When the reaction Mo(CH2CHCH2)Cp(CO)2(g) + 1/3 CH3OH(g) → Mo(s) + 8/3 CH2CCH2(g) + 1/3 HCHO(g) + 2 CO(g) is calculated with r2SCAN+rVV10//rev-vdW-DF2 (remark: this method missed its lab check, putting depositions too far uphill), the electronic energy of reaction is 6.35 eV, the ΔG at 200 °C with each gas at 1 bar is 3.04 eV, the ΔG at 300 °C with each gas at 1 bar is 2.43 eV and the ΔG at 400 °C with each gas at 1 bar is 1.83 eV.